DFT results

amorphous HfO₂ with 6.7 OH/nm², band of the Si-O stretch of O bonded to Hf and Si (one mode per cell) at the reacting site after the step O-H* + SiMe3(NMe2) → O-SiMe3* + HNMe2, computational cell 1.2 nm² in area; rev-vdW-DF2 (remark: one small patch, and a learned potential made the glass; the product may have lower forms); mean length of the stretching bonds 1.650 Å
β-Si3N4(0001) with 6.0 NH2 and 6.0 NH per nm², band of the free N-H stretch of hydrogen-bonded NH2 bonded to Si (the lower in wavenumber of 2 such; one mode per cell) at the reacting site after the step N-HfCl(NH2)2* + NH3 → N-Hf(NH2)3* + HCl (earlier: HfCl4 binds at N-H and loses Cl as HCl, then NH3 replaces the grafted group's Cl with NH2, releasing HCl (twice)), 1.5 nm² cell; PBEsol (remark: the product may have lower forms); mean length of the stretching bonds 1.024 Å
α-cristobalite SiO2(101) with 4.9 single silanols per nm², band of the C-H stretch of CH bonded to two C and Ru (the higher in wavenumber of 2 such; one mode per cell) at the reacting site after the step Ru(chd)(CO)3 → Ru(chd)(CO)2* + CO (chd = 1,3-cyclohexadiene), 1.6 nm² cell; PBEsol (remark: the product may have lower forms); mean length of the stretching bonds 1.094 Å
Mo(110) with a (2×1) half-layer of O in threefold hollows, band of the Si-O stretch of O bonded to three Mo and Si (mixed with the symmetric Mo-O stretch of O bonded to three Mo and Si; one mode per cell) at the reacting site after the step SiMe3(NMe2) → SiMe3* + NMe2*, computational cell 1.1 nm² in area; r²SCAN+rVV10 (remark: the product may have lower forms); mean length of the stretching bonds 1.707 Å; Cartesian force constant between the bond's two atoms (along the bond) 13.9 eV/Å²; share of the named motion in the band 59 %